DFT results

Crystal, Case, Method, q_Bader of the reacting W atom at the transition state [e], q_Bader of the reacting Ta atom at the transition state [e], q_Bader of the reacting N atom at the transition state [e]
clean tungsten (110) surface, "reaction Ta(NtBu)(NMe2)3 → Ta(NtBu)(NMe2)2* + NMe2* (Ta(NtBu)(NMe2)3 = (tert-butylimido)tris(dimethylamido)tantalum), A = 1.13 nm² per cell", r2SCAN+rVV10, 0.42, 1.77, -1.17